First-principles data

1. ordered Sn0.625Ge0.375O (space group P4mm, no. 99), (001) in-plane biaxial strain of +2.4%: rev-vdW-DF2 hole effective mass (harmonic mean over directions) 2.659 m_e, energy relative to the unstrained structure 9.654 meV/atom, mean in-plane stress σ_∥ (positive = tensile) 3.933 GPa
2. V2WAl intermetallic (space group P4_2/mmc, no. 131): PBEsol V/N 14 Å3/atom
3. Nb2Au3 intermetallic (space group I4/mmm, no. 139): PET-MAD-S 1.6 (machine-learned potential) lowest zone-centre optic mode frequency (negative when imaginary) 57.21 cm⁻¹
4. O6 Sb1 Sr1 Ta1 (space group P312, no. 149): MACE-MPA-0 (machine-learned potential) V/N 15 Å3/atom
5. yttrium scandium indium nitride YSc2In2N5 (space group R3m, no. 160), under uniaxial strain of +1.5% in the [0001] direction: PBEsol calculated VBM–CBM gap 1.1 eV
6. CoFe4Ni3 intermetallic (space group C2, no. 5): PBEsol+DMFT largest long-lived d-shell local moment in the paramagnetic state 2.182 μ_B, maximum short-time (τ = 0) d-shell moment 2.564 μ_B
7. FeCo4Sn intermetallic (space group C2/m, no. 12): TM calculated VBM–CBM gap 0.0 eV
8. hafnium titanium platinum antimonide HfTi2Pt4Sb4 (space group Aem2, no. 39): PBEsol (remark: doubtful: it relaxed to a cell whose proportions differ from the given one's by over 8%) formation energy -0.8 eV/atom
9. TaCoIrAl5 intermetallic (space group P2, no. 3), ordered P2 structure: HSE06 calculated VBM–CBM gap 0.0 eV
10. titanium platinum silicide TiPtSi2 (space group Pmmm, no. 47), under uniaxial strain of -3% in the [010] direction: PET-MAD-S 1.6 (machine-learned potential) (remark: doubtful: it relaxed to a cell whose proportions differ from the given one's by over 8%) energy relative to the unstrained structure 5.034 meV/atom, uniaxial stress (+ tensile, − compressive) -3.788 GPa
11. Ru2Ag2Co intermetallic (space group R3m, no. 160), parallel magnetic moments: BEEF-vdW V/N 15 Å3/atom
12. Hf3Al intermetallic (space group Pm-3n, no. 223): PET-OMat-S (machine-learned potential) V/N 21 Å3/atom
13. Cd1 Cu2 Si1 Te4 (space group Ama2, no. 40): PBEsol+D3(BJ) (remark: doubtful) effective mass of electrons 0.23 m_e
14. zirconium molybdenum oxide ZrMo2O8 (space group P-3m1, no. 164), under uniaxial strain of +2% in the [11-20] direction: TM (remark: doubtful: the cells may differ in a second way, such as a distortion that only some of them made, so their differences needn't come from the stated change) hole effective mass (harmonic mean over directions) 2.326 m_e
15. W3Si2 (space group P4/mbm), -2% biaxial strain in the (001) plane: HISS+SOC (remark: doubtful) energy relative to the unstrained structure 13.60 meV/atom
16. yttrium copper aluminum germanide YCuAl4Ge2 (space group R-3m, no. 166): MACE-MPA-0 (machine-learned potential) V/N 19 Å3/atom